Calculated properties

HSE06 on r2SCAN geometries gives an O atom (bonded to 3 Ga; 3.47 Å from the defect) at an O vacancy holding one H (charge -1; as H on metal; the missing O was bonded to 3 Ga; nearest metals Ga at 1.6 Å, Ga at 1.6 Å, Ga at 2.1 Å, Ga at 3.3 Å and Ga at 3.4 Å) in Ga₂O₃ in the amorphous phase (remark: such values missed their lab check; a learned potential made the glass; metals trap two of the electrons, and in HSE06 such forms are almost never as stable as charge +1) a C_Q(¹⁷O) of 5.62 MHz.
HSE06 on r2SCAN geometries predicts that an O atom (bonded to 1 In, 2 Ga and 1 Zn; 2.75 Å from the defect) at interstitial H (charge -1; as H on metal; nearest metals Ga at 1.6 Å, In at 2.7 Å, Zn at 2.8 Å, In at 3.1 Å and Ga at 3.5 Å) in amorphous In-Ga-Zn oxide (In:Ga:Zn = 2:2:1) (remark: such values missed their lab check; a learned potential made the glass; usually not the lowest form at this charge; includes a lasting rearrangement of the glass; the sign means little, as η is near 1) has a C_Q(¹⁷O) of -2.15 MHz.
LAK on r2SCAN geometries predicts that an O atom (neighbours Ga at 1.80 Å (which has 4 O), Zn at 1.92 Å (4 O), In at 2.16 Å (5 O); 3.18 Å from the defect) at an O vacancy holding one H (charge +1; as H on metal; the missing O was bonded to 2 In, 1 Ga and 1 Zn; nearest metals Ga at 1.8 Å, Zn at 2.0 Å, In at 2.5 Å, In at 3.1 Å and In at 3.7 Å) in amorphous InGaZnO₄ with a low mass density of 5.24 g cm⁻³ (remark: such values missed their lab check; a learned potential made the glass) has a C_Q(¹⁷O) of -2.54 MHz and a quadrupole asymmetry parameter η of 0.68.
LAK on r2SCAN geometries predicts that an O atom (bonded to 4 Zn; 3.46 Å from the defect) at an O vacancy holding two H (charge +2; as one H on metal and a hydroxyl; the missing O was bonded to 1 Ga and 3 Zn; nearest metals Ga at 1.9 Å, Zn at 1.9 Å, Zn at 2.1 Å, Zn at 2.8 Å and Zn at 3.3 Å) in amorphous Ga-Zn oxide (Ga:Zn = 1:2) (remark: such values missed their lab check; a learned potential made the glass) has a C_Q(¹⁷O) of 4.24 MHz.
LAK on r2SCAN geometries predicts that an O atom (bonded to 3 Ga and 1 Zn at 1.87 to 2.46 Å) in amorphous 1:4:1 indium-gallium-zinc oxide (defect-free, melt-quenched sample 1) (remark: such values missed their lab check; a learned potential made the glass) has a C_Q(¹⁷O) of 2.98 MHz.
r2SCAN gives an O atom (bonded to 3 Ga; 2.90 Å from the defect) at an O vacancy (charge +2; the missing O was bonded to 1 In and 2 Ga; nearest metals Ga at 2.0 Å, In at 2.4 Å, Ga at 2.5 Å, Ga at 3.4 Å and Ga at 3.7 Å) in a-InGaO (In:Ga = 1:5) (remark: such values missed their lab check; a learned potential made the glass; the structure isn't a minimum in HSE06; includes a lasting rearrangement of the glass) a C_Q(¹⁷O) of 5.34 MHz and a quadrupole asymmetry parameter η of 0.52.
LAK on r2SCAN geometries gives an O atom (bonded to 1 Ga and 3 Zn; 2.86 Å from the defect) at an O vacancy (charge +2; the missing O was bonded to 1 In and 3 Zn; nearest metals Zn at 1.9 Å, Zn at 2.1 Å, In at 2.2 Å, Zn at 2.5 Å and Zn at 3.6 Å) in amorphous 1:1:4 indium-gallium-zinc oxide (remark: such values missed their lab check; a learned potential made the glass; the sign means little, as η is near 1) a C_Q(¹⁷O) of 2.89 MHz.
r2SCAN gives an O atom (bonded to 3 In and 1 Zn at 2.11 to 2.26 Å) in a-InZnO (In:Zn = 5:1) (defect-free, melt-quenched sample 2) (remark: such values missed their lab check; a learned potential made the glass) a C_Q(¹⁷O) of -1.47 MHz and a quadrupole asymmetry parameter η of 0.46.
r2SCAN predicts that an O atom (of a hydroxyl; neighbours Ga at 1.91 Å (which has 4 O), Ga at 1.98 Å (5 O), In at 2.50 Å (6 O); H at 0.983 Å; 0.98 Å from the defect) at interstitial H (charge +1; as a hydroxyl; nearest metals Ga at 2.4 Å, Ga at 2.5 Å, Ga at 2.8 Å, Ga at 2.8 Å and In at 3.2 Å) in amorphous 2:3:1 indium-gallium-zinc oxide (remark: such values missed their lab check; a learned potential made the glass; the sign means little, as η is near 1) has a C_Q(¹⁷O) of -5.07 MHz and a quadrupole asymmetry parameter η of 0.94.
LAK on r2SCAN geometries predicts that an O atom (bonded to 2 In and 2 Zn; 3.07 Å from the defect) at interstitial H (charge +1; as a hydroxyl; nearest metals In at 2.5 Å, Zn at 2.6 Å, In at 2.8 Å, In at 2.8 Å and Zn at 2.8 Å) in amorphous 3:1:1 indium-gallium-zinc oxide (remark: such values missed their lab check; a learned potential made the glass; includes a lasting rearrangement of the glass) has a C_Q(¹⁷O) of 3.08 MHz.
LAK on r2SCAN geometries gives an O atom (bonded to 2 In and 2 Zn at 2.02 to 2.26 Å) in amorphous 4:2:3 indium-gallium-zinc oxide (defect-free, melt-quenched sample 3) (remark: such values missed their lab check; a learned potential made the glass) a C_Q(¹⁷O) of -1.25 MHz.
r2SCAN gives an O atom (bonded to 1 In and 2 Ga; 3.11 Å from the defect) at an O vacancy holding one H (charge +1; as H on metal; the missing O was bonded to 1 In and 2 Ga; nearest metals Ga at 1.9 Å, Ga at 2.0 Å, In at 2.3 Å, In at 3.3 Å and Ga at 3.5 Å) in a-InGaO (In:Ga = 1:2) (remark: such values missed their lab check; a learned potential made the glass) a C_Q(¹⁷O) of 6.05 MHz and a quadrupole asymmetry parameter η of 0.05.
HSE06 on r2SCAN geometries gives an O atom (bonded to 2 In and 1 Ga; 2.65 Å from the defect) at an O vacancy holding two H (charge 0; as two H on metals; the missing O was bonded to 2 In and 2 Ga; nearest metals Ga at 2.1 Å, In at 2.1 Å, Ga at 2.2 Å, In at 2.5 Å and Ga at 3.3 Å) in a-InGaO (In:Ga = 3:1) (remark: such values missed their lab check; a learned potential made the glass) a C_Q(¹⁷O) of 5.75 MHz.
HSE06 on r2SCAN geometries predicts that an O atom (bonded to 1 In and 3 Zn; 3.97 Å from the defect) at interstitial H (charge +1; as a hydroxyl; nearest metals Zn at 2.4 Å, Zn at 2.4 Å, Zn at 2.5 Å, Zn at 2.9 Å and Zn at 2.9 Å) in a-InZnO (In:Zn = 1:3) (remark: such values missed their lab check; a learned potential made the glass) has a C_Q(¹⁷O) of 1.52 MHz.
HSE06 on r2SCAN geometries gives an O atom (bonded to 3 In and 1 Zn; 3.33 Å from the defect) at interstitial H (charge -1; as a hydroxyl; nearest metals In at 2.6 Å, In at 2.6 Å, Ga at 2.7 Å, Zn at 2.8 Å and In at 3.1 Å) in amorphous In-Ga-Zn oxide (In:Ga:Zn = 3:1:2) (remark: such values missed their lab check; a learned potential made the glass; it may ionize in a larger cell; metals trap two of the electrons, and in HSE06 such forms are almost never as stable as charge +1) a C_Q(¹⁷O) of -1.65 MHz.
HSE06 on r2SCAN geometries gives an O atom (bonded to 1 In and 2 Zn; 3.23 Å from the defect) at an O vacancy (charge 0; the missing O was bonded to 2 Ga and 1 Zn; nearest metals Ga at 1.3 Å, Ga at 1.3 Å, Zn at 3.0 Å, Zn at 3.0 Å and Zn at 3.5 Å) in amorphous 1:3:6 indium-gallium-zinc oxide (remark: such values missed their lab check; a learned potential made the glass; includes a lasting rearrangement of the glass) a C_Q(¹⁷O) of 5.08 MHz.
r2SCAN with semicore states gives an O atom (bonded to 1 In and 3 Zn at 1.92 to 2.11 Å) in amorphous In-Zn oxide (In:Zn = 1:1) (defect-free, quenched sample 3) (remark: such values missed their lab check; a learned potential made the glass) a C_Q(¹⁷O) of 1.72 MHz.
LAK on r2SCAN geometries gives an O atom (bonded to 3 Ga at 1.81 to 2.02 Å) in a-GaZnO (Ga:Zn = 5:1) (defect-free, melt-quenched sample 1) (remark: such values missed their lab check; a learned potential made the glass) a C_Q(¹⁷O) of 5.13 MHz.
LAK on r2SCAN geometries gives an O atom (bonded to 2 In and 1 Ga; 2.66 Å from the defect) at an O vacancy (charge 0; the missing O was bonded to 2 In and 2 Zn; nearest metals Zn at 1.6 Å, Zn at 1.9 Å, In at 2.1 Å, In at 2.5 Å and Ga at 3.4 Å) in amorphous 2:1:1 indium-gallium-zinc oxide (remark: such values missed their lab check; a learned potential made the glass) a C_Q(¹⁷O) of 5.42 MHz.
r2SCAN predicts that an O atom (bonded to 2 In and 1 Zn; 1.54 Å from the defect) at interstitial H (charge +1; as a hydroxyl; nearest metals Zn at 2.4 Å, Zn at 2.4 Å, In at 2.7 Å, In at 2.8 Å and In at 2.8 Å) in amorphous In-Ga-Zn oxide (In:Ga:Zn = 2:1:3) (remark: such values missed their lab check; a learned potential made the glass) has a C_Q(¹⁷O) of 4.16 MHz and a quadrupole asymmetry parameter η of 0.67.
HSE06 on r2SCAN geometries gives an O atom (bonded to 4 In; 3.42 Å from the defect) at an O vacancy (charge 0; the missing O was bonded to 2 In and 1 Ga; nearest metals In at 1.7 Å, In at 1.7 Å, Ga at 2.6 Å, Ga at 3.1 Å and Ga at 3.3 Å) in a-InGaO (In:Ga = 2:1) (remark: such values missed their lab check; a learned potential made the glass; it may ionize in a larger cell) a C_Q(¹⁷O) of -1.41 MHz.
r2SCAN predicts that an O atom (bonded to 3 Ga; 2.98 Å from the defect) at an O vacancy holding one H (charge +1; as H on metal; the missing O was bonded to 2 Ga and 1 Zn; nearest metals Ga at 1.9 Å, Zn at 1.9 Å, Ga at 2.4 Å, Ga at 3.7 Å and Zn at 3.9 Å) in amorphous 1:3:2 indium-gallium-zinc oxide (remark: such values missed their lab check; a learned potential made the glass) has a C_Q(¹⁷O) of 6.10 MHz and a quadrupole asymmetry parameter η of 0.12.
r2SCAN predicts that an O atom (bonded to 3 In and 1 Ga at 1.84 to 2.37 Å) in amorphous In-Ga oxide (In:Ga = 1:1) (defect-free, quenched sample 4) (remark: such values missed their lab check; a learned potential made the glass) has a C_Q(¹⁷O) of -2.48 MHz and a quadrupole asymmetry parameter η of 0.83.
r2SCAN predicts that an O atom (bonded to 1 In and 2 Zn at 1.87 to 2.06 Å) in amorphous 1:2:1 indium-gallium-zinc oxide (defect-free, melt-quenched sample 4) (remark: such values missed their lab check; a learned potential made the glass) has a C_Q(¹⁷O) of 4.28 MHz and a quadrupole asymmetry parameter η of 0.17.